Computed values

Task: estimate the CCSD(T)//PBE0-D3(BJ) result for the gas-phase reaction NbCl4I → NbCl4 + I (remark: not checked against measurements).
Answer: ΔH_diss(298 K) of the bond 143.5 kJ/mol

Task: estimate the ωB97M(2)//PBE0-D3(BJ) result for the gas-phase reaction MgCp(OMe) → MgCp + OMe (remark: not checked against measurements).
Answer: ΔH_diss(298 K) of the bond 382.0 kJ/mol

Q: What does r²SCAN-D4//PBE0-D3(BJ) give for the gas-phase reaction NbF5(PH3) → NbF5 + PH3 (remark: not checked against measurements)?
A: The ΔH_diss(298 K) of the bond is 47.0 kJ/mol.

Task: estimate the PBE0-D3(BJ) result for the gas-phase reaction MnCp(CO)2(N2) → MnCp(CO)2 + N2 (remark: this method missed its lab check; a ground state's spin is unsure).
Answer: ΔH_diss(298 K) of the bond 90.5 kJ/mol and entropy of reaction at 298 K and 1 bar 172 J/(mol K)